Formula & System & Functional & Remark & Result \\
\hline
amorphous InGaZnO4 & Zn atom (neighbours O at 1.91, 1.98, 2.08 and 2.24 Å; H at 1.79 Å; nearest metal In at 3.08 Å; 1.79 Å from the defect) at interstitial H (charge -1; as H on metal; nearest metals Zn at 1.8 Å, In at 2.0 Å, Ga at 2.8 Å, Ga at 3.1 Å and In at 3.2 Å) & r2SCAN meta-GGA & such values missed their lab check; a learned potential made the glass; usually not the lowest form at this charge & electric quadrupole interaction constant C_Q(⁶⁷Zn) -22.2 MHz; EFG tensor asymmetry 0.79 \\
amorphous In-Ga-Zn-O (In:Ga:Zn = 1:1:2) & Zn atom (bonded to 4 O; 3.99 Å from the defect) at interstitial H (charge -1; as a hydroxyl; nearest metals Zn at 2.4 Å, Zn at 2.5 Å, In at 2.7 Å, Zn at 2.8 Å and Zn at 3.3 Å) & LAK on r²SCAN geometries & such values missed their lab check; a learned potential made the glass; metals trap two of the electrons, and in HSE06 such forms are almost never as stable as charge +1; includes a lasting rearrangement of the glass & electric quadrupole interaction constant C_Q(⁶⁷Zn) 18.6 MHz \\
amorphous In-Ga-Zn-O (In:Ga:Zn = 2:1:1) & Zn atom (bonded to 3 O and 1 H; to 4 O without the defect; 1.73 Å from the defect) at interstitial H (charge -1; as H on metal; nearest metals Zn at 1.6 Å, Zn at 1.7 Å, In at 2.6 Å, Ga at 2.9 Å and Zn at 3.2 Å) & HSE06 on r²SCAN geometries & such values missed their lab check; a learned potential made the glass; usually not the lowest form at this charge; includes a lasting rearrangement of the glass & electric quadrupole interaction constant C_Q(⁶⁷Zn) -27.6 MHz \\
amorphous In-Zn oxide (In:Zn = 1:5) & Zn atom (bonded to 4 O; 3.84 Å from the defect) at interstitial H (charge +1; as a hydroxyl; nearest metals Zn at 2.4 Å, Zn at 2.5 Å, Zn at 2.5 Å, Zn at 2.6 Å and Zn at 2.7 Å) & HSE06 on r²SCAN geometries & such values missed their lab check; a learned potential made the glass; includes a lasting rearrangement of the glass & electric quadrupole interaction constant C_Q(⁶⁷Zn) -16.4 MHz \\
amorphous InZnO_x (In/Zn = 1/2) & Zn atom (bonded to 4 O; 3.69 Å from the defect) at an O vacancy holding one H (charge -1; as H on metal; the missing O was bonded to 1 In and 3 Zn; nearest metals In at 1.9 Å, Zn at 1.9 Å, Zn at 2.3 Å, Zn at 2.4 Å and Zn at 3.6 Å) & LAK on r²SCAN geometries & such values missed their lab check; a learned potential made the glass; it may ionize in a larger cell; metals trap two of the electrons, and in HSE06 such forms are almost never as stable as charge +1 & electric quadrupole interaction constant C_Q(⁶⁷Zn) -20.2 MHz \\
amorphous Ga-Zn oxide (Ga:Zn = 1:5) & Zn atom (bonded to 5 O; 4.00 Å from the defect) at interstitial H (charge -1; as a hydroxyl; nearest metals Ga at 2.4 Å, Zn at 2.5 Å, Zn at 2.5 Å, Zn at 2.6 Å and Zn at 3.0 Å) & r2SCAN meta-GGA & such values missed their lab check; a learned potential made the glass; it may ionize in a larger cell; metals trap two of the electrons, and in HSE06 such forms are almost never as stable as charge +1; includes a lasting rearrangement of the glass & electric quadrupole interaction constant C_Q(⁶⁷Zn) 17.8 MHz; EFG tensor asymmetry 0.47 \\
amorphous In-Ga-Zn-O (In:Ga:Zn = 1:3:6) & Zn atom (bonded to 4 O; 3.00 Å from the defect) at an O vacancy (charge 0; the missing O was bonded to 1 In and 2 Zn; nearest metals Zn at 1.6 Å, Zn at 1.7 Å, In at 1.9 Å, Zn at 3.0 Å and Zn at 3.0 Å) & LAK on r²SCAN geometries & such values missed their lab check; a learned potential made the glass & electric quadrupole interaction constant C_Q(⁶⁷Zn) -16.5 MHz \\
amorphous In-Ga-Zn-O (In:Ga:Zn = 3:1:2) & Zn atom (bonded to 5 O at 2.00 to 2.26 Å), defect-free, melt-quenched sample 5 & HSE06 on r²SCAN geometries & such values missed their lab check; a learned potential made the glass & electric quadrupole interaction constant C_Q(⁶⁷Zn) -8.3 MHz \\
amorphous In-Ga-Zn oxide (In:Ga:Zn = 1:1:4) & Zn atom (bonded to 4 O; 3.62 Å from the defect) at an O vacancy holding two H (charge 0; as two H on metals; the missing O was bonded to 1 Ga and 2 Zn; nearest metals Zn at 1.8 Å, Zn at 1.9 Å, Ga at 2.4 Å, Zn at 3.3 Å and Ga at 3.3 Å) & HSE06 on r²SCAN geometries & such values missed their lab check; a learned potential made the glass; the sign means little, as η is near 1 & electric quadrupole interaction constant C_Q(⁶⁷Zn) -13.9 MHz \\
amorphous In-Ga-Zn oxide (In:Ga:Zn = 1:3:2) & Zn atom (bonded to 5 O at 1.97 to 2.21 Å), defect-free, quenched sample 7 & HSE06 on r²SCAN geometries & such values missed their lab check; a learned potential made the glass & electric quadrupole interaction constant C_Q(⁶⁷Zn) 24.7 MHz \\
amorphous InZnO_x (In/Zn = 1/1) & Zn atom (bonded to 4 O at 1.91 to 2.03 Å), defect-free, melt-quenched sample 2 & HSE06 on r²SCAN geometries & such values missed their lab check; a learned potential made the glass & electric quadrupole interaction constant C_Q(⁶⁷Zn) -13.9 MHz \\
amorphous In-Ga-Zn-O (In:Ga:Zn = 1:2:1) & Zn atom (bonded to 4 O; to 5 O without the defect; 2.11 Å from the defect) at an O vacancy (charge 0; the missing O was bonded to 2 Ga and 1 Zn; nearest metals Ga at 1.5 Å, Ga at 1.6 Å, Zn at 2.1 Å, Zn at 3.4 Å and Ga at 3.5 Å) & LAK on r²SCAN geometries & such values missed their lab check; a learned potential made the glass & electric quadrupole interaction constant C_Q(⁶⁷Zn) -25.7 MHz \\